Simulation summary

[r2SCAN] Ga2IrSr [R-3m]: Ir–Ga nearest-neighbor distance = 2.54 Å, Sr–Ga nearest-neighbor distance = 3.29 Å
[r2SCAN+rVV10] Cs2HfS4Zn [Fddd]: Zn–S nearest-neighbor distance = 2.36 Å, Hf–S nearest-neighbor distance = 2.38 Å, Cs–S nearest-neighbor distance = 3.67 Å
[r2SCAN] Pt2RhSc [P4/mmm]: nearest-neighbour spacing d(Pt–Pt) = 2.78 Å, Sc–Rh nearest-neighbor distance = 2.78 Å
[r2SCAN+rVV10] C12H21N2NaS [P-1]: C–H nearest-neighbor distance = 1.08 Å, nearest-neighbour spacing d(C–C) = 1.39 Å, C–N nearest-neighbor distance = 1.46 Å, C–S nearest-neighbor distance = 1.76 Å, Na–N nearest-neighbor distance = 2.52 Å
[r2SCAN] Pb2PtRb [Cmcm]: Pt–Pb nearest-neighbor distance = 2.85 Å, Rb–Pt nearest-neighbor distance = 3.59 Å
[r2SCAN] Ga5RuU [P4/mmm]: Ru–Ga nearest-neighbor distance = 2.53 Å, nearest-neighbour spacing d(Ga–Ga) = 2.66 Å, U–Ga nearest-neighbor distance = 2.99 Å
[r2SCAN] AuCuGe [P4/nmm]: Au–Ge nearest-neighbor distance = 2.59 Å, Cu–Ge nearest-neighbor distance = 2.65 Å
[r2SCAN+rVV10] C9H9Cl2N3O3S [P-1]: H–N nearest-neighbor distance = 1.03 Å, C–H nearest-neighbor distance = 1.08 Å, C–N nearest-neighbor distance = 1.31 Å, nearest-neighbour spacing d(C–C) = 1.38 Å, O–S nearest-neighbor distance = 1.46 Å, C–Cl nearest-neighbor distance = 1.73 Å
[r2SCAN] Ga3SbTi12 [Pmmm]: nearest-neighbour spacing d(Ti–Ti) = 2.47 Å, Ti–Ga nearest-neighbor distance = 2.80 Å, Ti–Sb nearest-neighbor distance = 2.88 Å
[r2SCAN] SrMgGa2 [Pnma]: nearest-neighbour spacing d(Ga–Ga) = 2.53 Å, Mg–Ga nearest-neighbor distance = 2.79 Å, Sr–Ga nearest-neighbor distance = 3.37 Å
[r2SCAN+U] Rb2Cu3NiF12 [C2]: Cu–F nearest-neighbor distance = 1.87 Å, Ni–F nearest-neighbor distance = 1.97 Å, Rb–F nearest-neighbor distance = 2.99 Å
[r2SCAN+rVV10] RbYTiS4 [P21/m]: Ti–S nearest-neighbor distance = 2.21 Å, Y–S nearest-neighbor distance = 2.78 Å, Rb–S nearest-neighbor distance = 3.21 Å
[r2SCAN] Ba5Sr6 [Immm]: nearest-neighbour spacing d(Sr–Sr) = 4.03 Å, Ba–Sr nearest-neighbor distance = 4.08 Å
[r2SCAN] Ni2Sb2Sr [P4/nmm]: Ni–Sb nearest-neighbor distance = 2.57 Å, Sr–Ni nearest-neighbor distance = 3.34 Å
[r2SCAN] GaMg14Si [P-6m2]: nearest-neighbour spacing d(Mg–Mg) = 3.06 Å, Mg–Si nearest-neighbor distance = 3.06 Å, Mg–Ga nearest-neighbor distance = 3.11 Å
[r2SCAN+rVV10] C12H13N3O4 [Cc]: H–O nearest-neighbor distance = 0.99 Å, H–N nearest-neighbor distance = 1.02 Å, C–H nearest-neighbor distance = 1.08 Å, O–N nearest-neighbor distance = 1.24 Å, C–N nearest-neighbor distance = 1.33 Å, C–O nearest-neighbor distance = 1.35 Å
[r2SCAN] Hf4Ir3Mo [I4/mmm]: Hf–Ir nearest-neighbor distance = 2.82 Å, Hf–Mo nearest-neighbor distance = 2.83 Å
[r2SCAN] MnFeAl2 [I4/mmm]: Fe–Al nearest-neighbor distance = 2.65 Å, Mn–Al nearest-neighbor distance = 2.65 Å
[r2SCAN] GaMn2Ti5 [I4/mmm]: Ti–Mn nearest-neighbor distance = 2.55 Å, Ti–Ga nearest-neighbor distance = 2.83 Å, nearest-neighbour spacing d(Ti–Ti) = 2.83 Å
[r2SCAN] AsO5PbTl [C2/c]: As–O nearest-neighbor distance = 1.69 Å, Tl–O nearest-neighbor distance = 2.04 Å, Pb–O nearest-neighbor distance = 2.32 Å
[r2SCAN] Hf2IrMo [P4/mmm]: Hf–Ir nearest-neighbor distance = 2.84 Å, Hf–Mo nearest-neighbor distance = 2.84 Å
[r2SCAN] KO12Pu3Rb4 [Im-3m]: Pu–O nearest-neighbor distance = 1.83 Å, K–O nearest-neighbor distance = 2.54 Å, Rb–O nearest-neighbor distance = 3.09 Å
[r2SCAN+rVV10] GePtS3 [C2/m]: Ge–S nearest-neighbor distance = 2.23 Å, Pt–S nearest-neighbor distance = 2.32 Å
[r2SCAN] AuCu2La8 [C2/m]: La–Cu nearest-neighbor distance = 2.84 Å, La–Au nearest-neighbor distance = 3.18 Å